First-principles data

monoclinic Ba2BiTaO6 by r²SCAN -> minimum first-shell distance around Bi 2.343 Å, longest Bi bond length in the first coordination shell 2.346 Å
bismuth niobate in Cmc21, no. 36, +2% biaxial strain in the (001) plane, other dimensions held by r²SCAN (remark: doubtful: two programs disagree under PBEsol) -> minimum first-shell distance around Bi 2.228 Å
LaBiRuAlO6 in R3, no. 146, at 3 GPa by r²SCAN (remark: doubtful: two programs disagree under PBEsol) -> minimum first-shell distance around Bi 2.357 Å, longest Bi bond length in the first coordination shell 2.408 Å